DFT results

Within r²SCAN, BaMgSbBr (P4/nmm) is found to have a shear modulus of 17 GPa and a Young's modulus E of 44 GPa.

SrZrO3 (C2/c) was studied in r²SCAN, where its shear modulus equals 27 GPa and its Young's modulus E equals 73 GPa. In experiments on SrZrO3 (perovskite, Pnma), the Young's modulus is 170 GPa.